formula, space group, method, remark, compression modulus [GPa]
SrZrAu2Zn2, P-3m1, HSE06, -, 70
Al₅NP₄, Imm2, PBEsol, -, 97
Ag2B2SeS3, P1, PBEsol, -, 30
RbAgSe, P4/nmm, SG4, -, 25
Zn2PbSiSbP3, P1, PET-MAD-S 1.6 (machine-learned potential), -, 64
La₄Pb₃SiO₄, I4mm, r2SCAN, -, 64
ordered KCaI₂.₅Br₀.₅, P1, PET-OMat-S (machine-learned potential), -, 12
SrCdSn₂O₆, R3, MACE-MPA-0 (machine-learned potential), -, 134
Pt₄AgTiCu₄, Pmmm, EAM (force field), doubtful: it relaxed to a cell whose proportions differ from the given one's by over 8%, 164
Ca₃Zn₂Ga, P4/mmm, PBEsol, -, 39
ordered Hf₂Se₀.₅S₀.₅, P-6m2, PET-MAD-S 1.6 (machine-learned potential), -, 110
Tl₂SiCl₆, Fm-3m, N12, -, 11
ordered Mg₀.₇₅Hg₀.₂₅O, C2/m, PBEsol, -, 143
Hf₂CuC, P6₃/mmc, SevenNet-l3i5 (machine-learned potential), -, 128
Nb₂Ni, P6₃/mmc, MACE-MPA-0 (machine-learned potential), -, 172
Ti2TaCu3, Pmmm, HSE12s, doubtful: it relaxed to a cell whose proportions differ from the given one's by over 8%, 140
Mg4AsPN6, Cm, PBEsol, -, 144
Sr2Ni2Ru2SiGe3, C2, PBEsol, -, 91
Fe2GaC, C2/m, PBEsol, not the ground state; doubtful: it relaxed to a cell whose proportions differ from the given one's by over 8%, 200
AgMg₄Zn, Cmmm, MACE-MPA-0 (machine-learned potential), -, 43
MgMnNi₂C, P4/mmm, PET-OMat-S (machine-learned potential), not the ground state, 155
La2NiGa3, Pmm2, PET-OMat-S (machine-learned potential), -, 64
PdNiTe₄, P2/m, HSE06+D3(BJ), -, 78
W₁₀AgAu, C2/m, PBEsol, -, 286